Simulation summary

According to r²SCAN+SOC, trigonal cesium calcium scandium bromide (CsCaScBr6) (P312) has a spin-orbit-induced spin splitting in the valence band of 0.00 meV and a conduction-band spin splitting of 17 meV.